Simulation summary

When F_O in rutile-type SiO2 (under -3.6% of biaxial strain in the (001) plane, 1 in 16) is calculated with LDA (remark: doubtful), the total spin magnetic moment of the cell is 0.032 Bohr magnetons and the largest single-site spin moment (m_max) is 0.004 Bohr magnetons. We ran PBEsol on CuAgCo2 (No. 8) and found that its enthalpy of formation is 0.32 eV/atom. We ran PBEsol on KNa2N9 (C2/m) and found that its total (electronic + ionic) dielectric constant is 4.9. We ran PBE+U on Ni3FeAgLiO8 (No. 160) and found that its theoretical bandgap is 0.00 eV.